Calculated properties

formula, space group, case, theory, remark, top optical phonon [cm⁻¹]
ordered Sn0.125Si0.875, #160, -, r2SCAN, without LO-TO splitting, 501
Mo2ZrO8, #31, -1% axial strain in the [001] direction, PBEsol, without LO-TO splitting, 1000
GeN2, #205, at the lattice parameters of SiN2, LDA, without LO-TO splitting, 1214
Li2LaYSe4, P2/m, -, PBEsol, without LO-TO splitting, 259
Nb3C2, #127, at the lattice parameters of Nb3B2, r2SCAN, without LO-TO splitting, 518
InZnSc2, #123, sheared by +4.5% between the [100] and [001] axes, HSE06, without LO-TO splitting, 229
FeLa3Sb, #99, -, HSE06, without LO-TO splitting, 215
La3Rb3S3Te2Se, #8, -, SevenNet-0 (machine-learned potential), without LO-TO splitting, 193
TlCsSe, #129, -, PET-OMAD-S (machine-learned potential), without LO-TO splitting, 110
antifluorite Mg2C, -, -1.5% (001) biaxial strain, HSE06, without LO-TO splitting, 442
AuLi4I2Cl, #10, -, MACE-MPA-0+D3(BJ) (machine-learned potential), without LO-TO splitting, 373
Sn2Ni2ScLa, #164, sheared by +2.25% between the [11-20] and [0001] axes, HSE06, without LO-TO splitting, 237